Calculated properties

According to DFT-PBEsol, Zr3Ti2Si3 [P63/mcm, #193] has a formation energy from the elements of -0.92 eV/atom.
According to DFT (LDA), Ta2NbSi6 [C222, #21] has a formation energy from the elements of -0.59 eV/atom.
According to revPBE, BaCaCd4Sb4 [P2/m, #10] (remark: doubtful: it includes the strain energy of another functional's geometry) has a formation energy from the elements of -0.51 eV/atom.
According to MACE-MPA-0 (machine-learned potential), Ta3PtSi4 [Pm] (remark: doubtful: it relaxed to a cell whose proportions differ from the given one's by over 8%) has a formation energy from the elements of -0.34 eV/atom.
At the DFT-r2SCAN level, Sn2CGe [P-6m2] (remark: doubtful: it includes the strain energy of another functional's geometry) shows a formation energy from the elements of 1.38 eV/atom.
At the DFT-PBE level, ScPb2BiO6 [Fm-3m, #225] shows a formation energy from the elements of -1.55 eV/atom.
According to MACE-MPA-0 (machine-learned potential), yttrium orthoscandate [P3m1, #156] has a formation energy from the elements of -3.59 eV/atom.
At the PET-OMat-S (machine-learned potential) level, a free-standing 2D crystal of WMoS2Se2 shows a formation energy from the elements of -0.75 eV/atom.
According to DFT-r2SCAN, CuTlSSe [Pmm2, #25] has a formation energy from the elements of -0.30 eV/atom.
According to DFT-r2SCAN, In3GaAs4 [R3m, #160] has a formation energy from the elements of -0.39 eV/atom.
At the DFT-PBEsol level, calcite-type vanadium(III) borate shows a formation energy from the elements of -2.39 eV/atom.
At the PET-OMAD-S (machine-learned potential) level, SnGeSeTe [Pm] (remark: doubtful: it includes the strain energy of another functional's geometry) shows a formation energy from the elements of -0.22 eV/atom.